Simulation summary

At the the RPA on a reaction (on r2SCAN's orbitals, with some energies from r2SCAN) level, Pb3Sc4O12 (P-1) (reaction: release_O2) (remark: from its rivals and with the correction of another form of a product) shows a RPA decomposition energy per O2 released of 0.50 eV per molecule.